{"formula": "rhombohedral K1 Lu1 Te2", "sg": "No. 166", "xc": "AM05", "frequency of the lowest Γ-point optical mode (negative values denote imaginary frequencies) [1/cm]": 88.56}
{"formula": "trigonal Ca1 O8 Zn7", "sg": "No. 156", "xc": "PBEsol", "frequency of the lowest Γ-point optical mode (negative values denote imaginary frequencies) [1/cm]": 82.37}
{"formula": "tetragonal Au2 Pt1 Zn3", "sg": "No. 123", "xc": "HSE06", "frequency of the lowest Γ-point optical mode (negative values denote imaginary frequencies) [1/cm]": 45.20}
{"formula": "trigonal Hf1 S1 Se1", "sg": "No. 156", "case": "under 4 GPa", "xc": "rVV10", "frequency of the lowest Γ-point optical mode (negative values denote imaginary frequencies) [1/cm]": 22.78}
{"formula": "orthorhombic Ni1 Pd5", "sg": "No. 65", "xc": "EAM (force field)", "frequency of the lowest Γ-point optical mode (negative values denote imaginary frequencies) [1/cm]": 116.1}
{"formula": "Mg2H2O3", "sg": "P-3m1", "case": "-1% uniaxial strain along [11-20]", "xc": "PET-OMAD-S+D3(BJ) (machine-learned potential)", "frequency of the lowest Γ-point optical mode (negative values denote imaginary frequencies) [1/cm]": 91.41}
{"formula": "trigonal Cs1 F6 Li1 Ni1", "sg": "No. 149", "xc": "PBEsol", "frequency of the lowest Γ-point optical mode (negative values denote imaginary frequencies) [1/cm]": 51.03}
{"formula": "wolframite-type gallium tantalate", "case": "under uniaxial strain of -0.5% in the [100] direction", "xc": "PBEsol", "frequency of the lowest Γ-point optical mode (negative values denote imaginary frequencies) [1/cm]": 113.3, "ε_∞ (isotropic average)": 5.074, "polarization-averaged long-wavelength refractive index": 2.252}
{"formula": "trigonal Mo5 W4", "sg": "No. 164", "xc": "PBEsol", "frequency of the lowest Γ-point optical mode (negative values denote imaginary frequencies) [1/cm]": 119.2, "basal-plane resistivity due to electron-phonon scattering at room temperature [μΩ·cm]": 6.160, "c-axis electron-phonon resistivity at room temperature [μΩ·cm]": 5.984, "electron-phonon coupling constant λ": 0.345, "electronic MFP λ_e (T = 300 K) [nm]": 13.90}
{"formula": "cubic Cu1 La1 Y1 Zn1", "sg": "No. 216", "xc": "SOGGA", "frequency of the lowest Γ-point optical mode (negative values denote imaginary frequencies) [1/cm]": 74.11}
{"formula": "tetragonal Ga1 Mn1 V1", "sg": "No. 107", "case": "under uniaxial strain of +0.75% in the [001] direction", "xc": "r2SCAN", "frequency of the lowest Γ-point optical mode (negative values denote imaginary frequencies) [1/cm]": 194.1}
{"formula": "tetragonal F2 Mn2 O1 Sr2 Te2", "sg": "No. 139", "case": "under uniaxial strain of -1% in the [110] direction", "xc": "r2SCAN", "frequency of the lowest Γ-point optical mode (negative values denote imaginary frequencies) [1/cm]": 69.82}